Computed values

Formula  System  Functional  Remark  E_barrier for adlayer penetration, from the gas phase [eV]
Ru(acac)2(CO)2 adsorbed on Ru(0001) precovered with 1.9 acac per nm²  1.59 nm² cell, acac: acetylacetonate  RPBE//rev-vdW-DF2  a rough estimate, and no saddle  0.33
MoF5 adsorbate on tetragonal MoSi2(112) (Si termination) precovered with CH3 at 6.5 nm⁻²  A = 1.24 nm²  rev-vdW-DF2  the layer has a lower arrangement that the search missed; may include a further rebuilding of the surface; a rough estimate, and no saddle  0.10
Si2H6 adsorbed on Br-precovered (7.4 nm⁻²) Si-terminated Mo3Si(110)  A = 1.35 nm²  rev-vdW-DF2  a rough estimate, and no saddle; the path's top lies elsewhere  0.65
AlI3 adsorbed on Al-terminated θ-CuAl2(001) precovered with 8.2 Cl per nm²  1.46 nm² cell  r2SCAN+rVV10//rev-vdW-DF2  a rough estimate, and no saddle  0.36